Calculations on Ca on Al's site next to a vacancy of Al in alpha-Al2O3 [R-3c] (charge -2, atom: Al with 6 O at 1.82 to 2.35 Å, 3.7 Å from the defect) with r2SCAN ΔSCF (remark: such values missed their lab check, which had only other elements) yield a ΔEB(Al 2p) relative to the perfect crystal of 0.09 eV, an initial-state Al 2p binding-energy shift with respect to the pristine crystal of 0.11 eV and a core-hole screening component of the aluminum 2p XPS chemical shift vs. the defect-free crystal of -0.02 eV.

Calculations on an Al atom (bonded to 1 O at 1.76 Å, 2 N at 1.85 to 1.87 Å and 1 F at 1.91 Å; bonded to the added F; 0.8 Å into the Al0.25Ga0.75N from the interface at the Ga face (0001) of Al0.25Ga0.75N) at an N vacancy with added F (charge +2; 1.4 Å into the Al0.25Ga0.75N from the interface at the Ga face (0001) of Al0.25Ga0.75N) in a stack of Al2O3/Al0.25Ga0.75N(0001) interface with HSE06 ΔSCF (remark: atoms' shifts narrowly missed their lab check; one small model of the interface; the glass has partly ordered; the frozen core made Al's shifts 12% off in test molecules) yield an Al 2p binding energy shift with respect to the same atom without the defect of 1.58 eV.

Calculations on an Al atom (bonded to 3 O at 1.79 to 1.89 Å and 1 Al at 2.73 Å; 1.5 Å from the defect's centre; 2.1 Å into the amorphous Al2O3 from the interface) at an O vacancy (charge 0; 2.6 Å into the amorphous Al2O3 from the interface) in a stack of amorphous Al2O3 on amorphous SiO2 with PBEsol ΔSCF on HSE06 geometries (remark: atoms' shifts narrowly missed their lab check; one small model of the interface; the frozen core made Al's shifts 12% off in test molecules) yield an Al 2p binding energy shift with respect to the same atom without the defect of -0.85 eV, an Al 2p initial-state shift referenced to the same atom without the defect of -0.27 eV and a ΔEB^final(Al 2p), screening term only, vs. the same atom without the defect of -0.58 eV.

With r2SCAN ΔSCF, we obtain for the point defect Al_As in AlAs (charge +4, atom: Al with 3 As at 2.63 Å and 6 Al at 2.85 to 3.24 Å, part of the defect) (remark: such values missed their lab check, which had only other elements; one k-point can split like atoms by about 0.3 eV) a ΔEB(Al 2p) relative to the perfect crystal of 1.92 eV, an initial-state Al 2p binding-energy shift with respect to the pristine crystal of 2.16 eV and a core-hole screening component of the aluminum 2p XPS chemical shift vs. the defect-free crystal of -0.24 eV.

Calculations on an Al atom (bonded to 4 O at 1.66 to 1.92 Å; 2.3 Å from the defect's centre; 4.2 Å into the amorphous Al2O3 from the interface at the N face (000-1) of GaN) at interstitial H (charge +1; 2.1 Å into the amorphous Al2O3 from the interface at the N face (000-1) of GaN) in a stack of Al2O3 on GaN(0001) with PBEsol ΔSCF on HSE06 geometries (remark: atoms' shifts narrowly missed their lab check; one small model of the interface; the glass has partly ordered; includes a wider rearrangement of the stack; the frozen core made Al's shifts 12% off in test molecules) yield an Al 2p binding energy shift with respect to the same atom without the defect of 0.48 eV, an Al 2p initial-state shift referenced to the same atom without the defect of 0.41 eV and a ΔEB^final(Al 2p), screening term only, vs. the same atom without the defect of 0.07 eV.

With r2SCAN ΔSCF on HSE06 geometries, we obtain for an Al atom (bonded to 3 O at 1.81 to 1.90 Å, 1 C at 2.01 Å and 1 F at 2.15 Å; bonded to the added F; 1.0 Å into the amorphous Al2O3 from the interface at the C face (000-1) of 4H-SiC) at a C dangling bond (backed by three Si) with added F (charge 0; 0.4 Å into the 4H-SiC from the interface at the C face (000-1) of 4H-SiC) in a stack of Al2O3 on 4H-SiC(0001) (remark: atoms' shifts narrowly missed their lab check; one small model of the interface; includes a wider rearrangement of the stack; the frozen core made Al's shifts 12% off in test molecules) an Al 2p core-electron binding energy shift (ΔCEBE), zeroed at the interior average of the amorphous Al2O3 film without the defect of -0.07 eV.

Calculations on an Al atom (bonded to 4 O at 1.74 to 1.84 Å; 2.0 Å from the defect's centre; 4.0 Å into the amorphous Al2O3 from the electrode's outer plane) at an O vacancy (2.0 Å into the amorphous Al2O3 from the electrode's outer plane) in a stack of TaN(001)–amorphous Al2O3–TaN(001) junction with O added at an areal density of 4.8 nm⁻² with PBEsol ΔSCF on r2SCAN geometries (remark: atoms' shifts narrowly missed their lab check; one small model of the interface; the stack has a lower, rebuilt form; includes a wider rearrangement of the stack; the frozen core made Al's shifts 12% off in test molecules) yield an Al 2p binding energy shift with respect to the same atom without the defect of -0.16 eV, an Al 2p initial-state shift referenced to the same atom without the defect of -0.26 eV and a ΔEB^final(Al 2p), screening term only, vs. the same atom without the defect of 0.10 eV.

Calculations on an Al atom (bonded to 1 F at 1.71 Å and 4 O at 1.82 to 2.05 Å; bonded to the added F; 2.2 Å into the amorphous Al2O3 from the interface) at an As dangling bond (backed by one As, one Ga and one In) with added F (charge -1; spin moment 1 μB; 0.2 Å into the In0.5Ga0.5As from the interface) in a stack of Al2O3 on As-terminated In0.5Ga0.5As(001) with HSE06 ΔSCF (remark: atoms' shifts narrowly missed their lab check; one small model of the interface; the alloy is an ordered stand-in; the mean of any spin-split line; the passivant doesn't stay bonded at the defect; the defect has rebonded away from its first site; the frozen core made Al's shifts 12% off in test molecules) yield an Al 2p core-electron binding energy shift (ΔCEBE), zeroed at the interior average of the amorphous Al2O3 film without the defect of -0.87 eV.